wurtzite GaN (P63mc), B on Ga's site next to Mn on Ga's site, charge +1, C1 symmetry, local vibrational mode: the 3rd highest of 10
functional: r²SCAN
remark: may lie within the host's longitudinal optical band
harmonic wavenumber ν̃: 755 cm^-1
mode wavenumber in the harmonic approximation (defect B as B-10 rather than B-11): 769 cm^-1

monoclinic ZrO2 (P21/c), Nb on Zr's site next to a vacancy of O, charge +2, spin 1/2, on the O site with 3 Zr at a mean 2.09 Å, about C1 symmetry, nucleus: O with 2 Zr at 2.04 to 2.15 Å and 1 Nb at 2.10 Å, 2.1 Å from the atom with the most spin
functional: r2SCAN on HSE06 geometries
remark: in a test radical the isotropic part was over 25% off the all-electron value
a_iso(¹⁷O): -0.13 MHz
electron–nuclear dipolar coupling constant T for ¹⁷O (A∥ = A_iso + 2T): -3.71 MHz

reaction Ru(Me-amd)2(CO)2* → Ru(CH3NC(CH3)NCH2)(Me-amd)(CO)2* + H* on Ru(0001) precovered with 5.0 CH3 per nm², 1.59 nm² cell, Me-amd: N,N'-dimethylacetamidinate
functional: harmonic transition-state theory on r2SCAN+rVV10//rev-vdW-DF2
remark: the same calculation in rev-vdW-DF2 missed its lab check on clean surfaces' barriers; may be too fast, as any rise to the separated fragments isn't counted
log10 of the forward rate constant in s⁻¹ at 200 °C: 8.5
log10 of the forward rate constant in s⁻¹ at 300 °C: 9.4
log10 of the forward rate constant in s⁻¹ at 400 °C: 10.1

amorphous SiO2 with a surface OH density of 4.1 nm⁻², band of the O-H stretch of OH bonded to Si (2 modes per cell) at the reacting site after the step O-H* + O-HfBr3* → (O)2HfBr2* + HBr (earlier: HfBr4 binds at O-H and loses Br as HBr), in-plane cell area of 1.5 nm²
functional: GGA-PBEsol
remark: not checked against measurements; one small patch, and a learned potential made the glass; the product may have lower forms
surface-normal component of the infrared intensity per cell: 38 km/mol

rutile SnO2 (P42/mnm), gallium-antimony pair (Ga_Sn–Sb_Sn), charge +1, spin 1/2, about Cs symmetry, nucleus: O with 1 Ga at 1.99 Å and 2 Sn at 2.07 Å, 2.8 Å from the atom with the most spin, mean of 2 alike
functional: HSE
principal component of A(¹⁷O) with the smallest absolute value: 1.29 MHz
intermediate-magnitude principal value of the ¹⁷O hyperfine tensor: 1.39 MHz
principal component of A(¹⁷O) with the largest absolute value: -12.8 MHz
core correction A1c to the ¹⁷O Fermi-contact hyperfine coupling: 3.72 MHz

reaction Rh(acac)(cod)* → Rh(CH3C(O)CHC(CH2)O)(cod)* + H* on Rh(211) precovered with 7.3 CO per nm², 1.78 nm² cell, acac: acetylacetonate, cod: 1,5-cyclooctadiene
functional: harmonic transition-state theory on optB88-vdW//rev-vdW-DF2
remark: the same calculation in rev-vdW-DF2 missed its lab check on clean surfaces' barriers; the barrier may be too high, as the path starts above the reactants' lowest state; may be too fast, as any rise to the separated fragments isn't counted
log10 of the forward rate constant in s⁻¹ at 200 °C: 3.4
log10 of the forward rate constant in s⁻¹ at 300 °C: 4.9
log10 of the forward rate constant in s⁻¹ at 400 °C: 6.0
log10(sr) at 300 °C, with sr the reactive sticking coefficient without blocking by the layer: 0.0

tetragonal platinum silicide (Pt2Si) (I4/mmm), tensile axis ∥ [001], all other σij = 0
functional: GGA-PBEsol
remark: the same calculation in r2SCAN missed its lab check; in r2SCAN an instability sets in before the peak
ideal tensile strength (first maximum of the true stress): 34.4 GPa

the reaction Al(CH3)2Cl* + RuF5* → Al(CH3)2ClF* + RuF4* on Al/Ru-terminated RuAl(110)
functional: r2SCAN+rVV10//rev-vdW-DF2
remark: the same calculation in rev-vdW-DF2 missed its lab check; the path may rise further; only an estimate, as no saddle converged; the slab's lower magnetic state isn't used; further bonds break past the saddle
barrier height from the separately adsorbed reactants: 0.18 eV

SiO2-capped Si0.75Ge0.25(110) pseudomorphically strained to silicon, Si atom (bonded to 1 F at 1.61 Å, 2 Si at 2.34 to 2.35 Å and 1 Ge at 2.35 Å; bonded to the added F; 0.9 Å into the Si0.75Ge0.25 from the interface) at a Si dangling bond (backed by two Si and one Ge) with added F (charge 0; 0.3 Å into the Si0.75Ge0.25 from the interface) in a stack
functional: PBEsol ΔSCF on HSE06 geometries
remark: atoms' shifts narrowly missed their lab check; one small model of the interface; the frozen core made Si's shifts 12% too large in test molecules
EB(Si 2p) − ⟨EB⟩(Si 2p inside defect-free Si0.75Ge0.25): 0.67 eV
Si 2p core-level shift in the initial-state approximation, relative to the average for atoms inside the Si0.75Ge0.25 in the absence of the defect: 0.27 eV
core-hole screening term in the silicon 2p photoemission shift from the mean line inside the Si0.75Ge0.25 before the defect is introduced: 0.40 eV

HfCp(NMe2)3 adsorbed on fluorinated bixbyite In2O3(111), with 3.4 bridging F per nm², coverage 0.56 × 10¹⁴ cm⁻², molecular state
functional: RPBE-D3//r2SCAN+rVV10
remark: not checked against measurements; a bond of the surface opens
ΔE_ads (negative means binding): -1.80 eV

SiHCl3* → SiCl3* + H* step on PtSi(011) with Si termination, axes b < a < c, and 5.1 F per nm² preadsorbed, in-plane cell area 1.58 nm²
functional: r2SCAN+rVV10//rev-vdW-DF2
remark: the same calculation in rev-vdW-DF2 missed its lab check on clean surfaces' barriers; it binds differently on the clean surface
ETS(covered) − ETS(clean), both relative to the gas phase: 0.50 eV

non-crystalline InGaZnO4 formed by cooling at 270 kelvin per picosecond, O atom (neighbours Zn at 2.03 Å (which has 5 O), In at 2.05 Å (6 O), In at 2.14 Å (4 O); 3.57 Å from the defect) at an O vacancy with one H 3.0 Å away (charge -1; as H on metal; the missing O was bonded to 1 In, 1 Ga and 1 Zn; the metals nearest to the vacant site are Zn at 1.6 Å, In at 2.0 Å, Ga at 2.5 Å, Zn at 3.1 Å and Zn at 3.5 Å)
functional: LAK on r2SCAN geometries
remark: such values missed their lab check; a learned potential made the glass; it may ionize in a larger cell; metals trap two of the electrons, and in HSE06 such forms are almost never as stable as charge +1; includes a lasting rearrangement of the glass
C_Q(¹⁷O): 4.76 MHz
asymmetry ηQ of the quadrupole coupling tensor: 0.07

near-interfacial V_O defect with one S atom added, a-ZrO2 on a-Al2O3, d_int = 0.1 Å (in a-Al2O3, from interface #1)
functional: HSE
remark: one site in one model; the defect moves or rebonds away from this site
net spin magnetic moment in charge state +5: 1 μB
length of the shortest bond formed by the S atom, with O, charge state +5: 1.497 angstrom
IAO partial charge on S (charge state +5): 1.30 e
maximum Hirshfeld spin moment on a single atom (S), charge state +5: 0.50 μB

the reaction Ir(EtCp)(chd)* → Ir(cyclo[C(CHCH3)CHCHCHCH])(chd)* + H* on Ir(211) precovered with 1.6 (EtCp) per nm², 1.82 nm² cell, chd: 1,3-cyclohexadiene
functional: harmonic transition-state theory on RPBE//rev-vdW-DF2
remark: an adsorbate's ring lies on the surface, and has nearly left its metal; may be too fast, as any rise to the separated fragments isn't counted; the reactant is unbound in this method, so this means little
log10 of the forward rate constant in s⁻¹ at 200 °C: 1.1
log10 of the forward rate constant in s⁻¹ at 300 °C: 3.1
log10 of the forward rate constant in s⁻¹ at 400 °C: 4.5

heavily germanium-doped GaSb (F-43m, 1.1×10²¹ dopant atoms/cm³ on 6.25% of the gallium sites), periodically arranged neutral impurities, cell dimensions from r2SCAN+rVV10 for the undoped crystal, no spin-orbit interaction
functional: TASK on r2SCAN geometries
remark: not checked against measurements; the sampled k-points may miss some valleys
height of the Fermi level above the conduction band bottom in the undoped crystal with the same free-electron density and a uniform neutralising background: 0.682 eV

monolayer AlInSe2Te in the α-In2Se3 structure (bottom to top: Se-Al-Te-In-Se), geometry optimized from a polar guess, CN 4 metal at the bottom and CN 6 metal at the top
functional: PBEsol with spin-orbit coupling
remark: not checked against measurements; rough, as the gap is nearly or fully closed; the polar form is unstable; another form is lower than the polar one
VBM relative to the vacuum level above (at 0.11 of the way from Γ to K): -5.180 eV
E_CBM(0.07 Γ→K) − E_vac (top side): -5.095 eV